First-principles data

[r2SCAN meta-GGA] SnGeSiN4 [P21/m], (010) surface, 7.9 Å film: ionization energy = 5.86 eV
[r2SCAN meta-GGA] (010)-oriented NaBiS2 surface [Fdd2], 8.7 Å thick: ionization energy = 4.90 eV
[DFT (PBE)] orthorhombic tridymite (SiO2) [C2221], (110) surface, 13.2 Å film: ionization energy = 6.49 eV [measured: SiO2 (amorphous): ionisation energy = 9.4 eV]
[r2SCAN+D4] (0001)-oriented α-Al2O3 surface, 6.5 Å thick: ionization energy = 7.45 eV
[SCAN] (11-20)-oriented KYS2 surface [R-3m], 8.1 Å thick: ionization energy = 4.91 eV
[optB86b-vdW] ZrSnS4 [P2/m], isolated sheet, layer count 1: ionization energy = 6.65 eV
[r2SCAN meta-GGA] (010)-oriented Sc4AlInN6 surface [C2/m], 14.0 Å thick: ionization energy = 3.49 eV
[vdW-DF-cx] (010)-oriented MgCdZn4O6 surface [Cm], 15.1 Å thick: ionization energy = 6.35 eV
[r2SCAN meta-GGA] (100)-oriented BaFe2P2O8 surface [P-1], 8.1 Å thick: ionization energy = 4.36 eV
[PBE+D3(BJ)] LiInS2, slab model of the (11-20) surface, ~8 Å thick, indexed on the ordered crystal's axes, outermost S replaced by Te: ionization energy = 5.80 eV
[HSE06@PBE] (010)-oriented ferroelectric orthorhombic HfO2 surface, 15.1 Å thick: ionization energy = 8.24 eV
[RPBE+D3] trigonal Te [P3121], (0001) surface, 6.0 Å film: ionization energy = 5.68 eV [measured: Te (P3121): ionisation energy = 4.9 eV (photoemission threshold)]